formula, space group, case, functional, ΔEf [eV]
Ga1 In2 P3, "Pmn21, orthorhombic", "neutral P self-interstitial (P_i), 24-atom cell, from the pure elements", SevenNet-l3i5 (machine-learned potential), 2.3